Simulation summary

crystal & case & functional & remark & isotropic hyperfine parameter a for ²⁷Al [MHz] & ²⁷Al anisotropic hyperfine constant b (A∥ = a + 2b) [MHz] \\
\hline
sapphire (Al₂O₃) & chlorine–carbon defect pair (Cl_O–C_Al), charge +1, spin 1/2, about C1 symmetry, nucleus: Al with 6 O at 1.81 to 2.04 Å, 3.03 Å from the atom with the most spin & PBEsol on HSE06 geometries & the isotropic part lacks core polarization & 24.5 & 1.89 \\